Computed values

amorphous HfO2 between Ru(0001) electrodes, mean line of the regular Ru atoms inside the electrode in a stack | PBEsol ΔSCF on r2SCAN geometries (remark: one small model of the interface; the stack has a lower, rebuilt form) | Ru 3d core-level shift relative to the free RuO4 molecule (solid BE from E_F, molecular BE from E_vac) -14.58 eV